1. Al$_{4}$Y$_{6}$CdMg [P4/mmm]: r2SCAN density of states N(E) averaged over approximately E$_{F}$ ± 0.4 eV 0.512 states/eV per atom, Hill-averaged shear modulus G$_{H}$ 33.53 GPa, Young's modulus (Voigt–Reuss–Hill average) 84.88 GPa, single-crystal elastic constant C11 79.07 GPa, single-crystal elastic constant C12 48.81 GPa, single-crystal elastic constant C13 53.17 GPa
2. CdZnZr$_{4}$S [P$\bar{1}$]: SOGGA density of states N(E) averaged over approximately E$_{F}$ ± 0.4 eV 0.908 states/eV per atom
3. Ni$_{2}$Co$_{2}$RuSi$_{10}$ [R3m], +1.2% uniaxial deformation along [0001]: r2SCAN density of states N(E) averaged over approximately E$_{F}$ ± 0.4 eV 0.243 states/eV per atom, strain energy 1.350 meV atom⁻¹, applied uniaxial stress (σ > 0 for tension) 2.999 GPa
4. TaVAl6 [Cmmm]: r2SCAN density of states N(E) averaged over approximately E$_{F}$ ± 0.4 eV 0.198 states/eV per atom, E − E(P4/mmm ordering) 1.195 meV atom⁻¹
5. Pd$_{9}$FeTi$_{2}$ [P4/mmm], +4.5% shear, axes [001] and [100]: MS-PBEl density of states N(E) averaged over approximately E$_{F}$ ± 0.4 eV 0.525 states/eV per atom, spin polarization around the Fermi energy -12.82 %, highest spin moment of any atom 3.510 μ_B
6. W$_{3}$VSe$_{8}$ [Pmm2], under biaxial strain of -1% in the (010) plane: r²SCAN+rVV10 density of states N(E) averaged over approximately E$_{F}$ ± 0.4 eV 0.285 states/eV per atom
7. Sn$_{3}$CuAg$_{8}$ [P3m1], P = 2 GPa: HSE06+D3(BJ) (remark: doubtful) density of states N(E) averaged over approximately E$_{F}$ ± 0.4 eV 0.230 states/eV per atom
8. Sc$_{5}$Ge$_{3}$ [P6$_{3}$/mcm]: MS1 density of states N(E) averaged over approximately E$_{F}$ ± 0.4 eV 0.565 states/eV per atom
9. In3Bi6SbAs2 [C2/m]: HSE06 density of states N(E) averaged over approximately E$_{F}$ ± 0.4 eV 0.502 states/eV per atom
10. PbSn$_{3}$Au$_{2}$ [P4$_{2}$/mcm]: LAK (remark: doubtful: the k-mesh, or the interpolation on it, may be too coarse) density of states N(E) averaged over approximately E$_{F}$ ± 0.4 eV 0.516 states/eV per atom
11. Cr$_{6}$HfP$_{4}$ [P$\bar{6}$m2]: LDA density of states N(E) averaged over approximately E$_{F}$ ± 0.4 eV 1.095 states/eV per atom
12. FeRh$_{5}$ [P4/mmm]: HSE06 density of states N(E) averaged over approximately E$_{F}$ ± 0.4 eV 0.744 states/eV per atom, highest spin moment of any atom 3.559 μ_B